Compound; Case; Theory; Remark; ΔVm (> 0 if the migration barrier rises under compression) [Å^3]; Slope of migration energy vs. tensile biaxial strain in the (001) plane [meV/%]; Minimum strain derivative of the migration barrier over orientations, uniaxial stress along [100] (tensile strain positive) [meV/%]; (∂Em/∂ε)_max over orientations, uniaxial stress along [100], tension positive [meV/%]
low quartz (SiO2); Pt hopping between interstitial positions, path: the lowest for long-range travel along one line, charge 0; hybrid DFT (HSE06); "a rival form or path lies close; not checked against measurements"; -1.5; -7; -19; 13